PBEsol predicts that Sr2NbTiO6 (space group P4/mmm) has a density of states within about 0.2 eV of the Fermi level of 0.190 states/eV per atom.